Simulation summary

formula, symmetry, case, theory, remark, defect formation energy [eV]
Pt₂S₃, R3̄m, "neutral S vacancy (site 2 of 3), 30-atom cell, S-rich", PET-MAD-S 1.6 (machine-learned potential), doubtful: it includes the strain energy of another functional's geometry, 1.93
Cr₂FeGaN, P4/mmm, "neutral Fe antisite on the Cr site, 30-atom cell, from the pure elements", HSE06 hybrid DFT, doubtful: it includes the strain energy of another functional's geometry, 0.34
Rb2Cd2OSe2, C2/m, "neutral Rb vacancy, 28-atom cell, from the pure elements", r2SCAN meta-GGA, -, 3.65
Mg₅Rh₂Pt, Pbam, "neutral Mg vacancy (13-fold site), 32-atom cell, from the pure elements", DFT-LDA, doubtful: it includes the strain energy of another functional's geometry, 2.66
Y2CuNi3Ge4, P-4m2, "neutral Ge vacancy (site 2 of 3), 30-atom cell, from the pure elements", SOGGA11, doubtful: it includes the strain energy of another functional's geometry, 1.11
Zr₂Nb₂WC₅, Cm, "neutral C vacancy (site 2 of 5), 30-atom cell, from the pure elements", TM, doubtful: it includes the strain energy of another functional's geometry, 0.35
Y₂PtN₂, I4/mmm, "neutral Pt antisite on the Y site, 25-atom cell, from the pure elements", GGA-PBEsol, -, 6.39
Au₇Bi, Fm3̄m, "neutral H interstitial, 32-atom cell, Au-rich", r2SCAN meta-GGA, -, 0.74
Ca₂Ni₄InSi₃, P4̄m2, "neutral Ca vacancy, 30-atom cell, from the pure elements", GGA-PBEsol, -, 3.62
La₂Sc₂Ge₂N, I4/mmm, "neutral Sc vacancy, 35-atom cell, from the pure elements", BLYP, doubtful: it includes the strain energy of another functional's geometry, 2.11
Nb₃Mo₃SnGe, R3, "neutral N interstitial, 32-atom cell, from the pure elements", PET-MAD-S 1.6 (machine-learned potential), -, 0.77
Ba₂AuInO₄, P4/mmm, "neutral Ba vacancy, 32-atom cell, from the pure elements", DFT-LDA, doubtful: it includes the strain energy of another functional's geometry, 7.27
MgLaZn₂In, I4̄m2, "neutral Mg antisite on the Zn site, 25-atom cell, from the pure elements", HSE06 hybrid DFT, doubtful: it includes the strain energy of another functional's geometry, 0.72
CaMg₂PAs, P3m1, "neutral Ca vacancy, 45-atom cell, from the pure elements", r2SCAN meta-GGA, -, 5.60
AuCu4Si, C2/m, "neutral Si vacancy, 24-atom cell, from the pure elements", GGA-PBEsol, doubtful, 0.75
HfGe4SiN8, R3m, "neutral Ge vacancy (6-fold site), 28-atom cell, from the pure elements", PET-OMat-S (machine-learned potential), -, 5.78